Within PBEsol ΔSCF on r²SCAN+rVV10 geometries, an I atom (bonded to 3 Cu of the surface; one of 3 alike) of reacted GaI3 (split into GaI (on Cu) and 2 × I (on Cu)) on bare Cu(111) slab (coverage 1.14 per nm²) (remark: its lab check passed, but had no case like this; other products may be lower) is found to have a core-level I 3d5/2 binding energy (from the Fermi level, calibrated to one measured line) of 619.43 eV.
Within PBEsol ΔSCF on r²SCAN+rVV10 geometries, an I atom (bonded to Ga of the surface) of reacted SiH2I2 (split into SiH2 (on O) and 2 × I (on Ga)) on clean β-Ga2O3(010) slab (coverage 0.73 per nm²) (remark: its lab check passed, but had no case like this; the surface is metastable, as it has a lower form; other products may be lower) is found to have a core-level I 3d5/2 binding energy (from the vacuum level of the adsorbate-free surface, calibrated to one measured line) of 625.14 eV.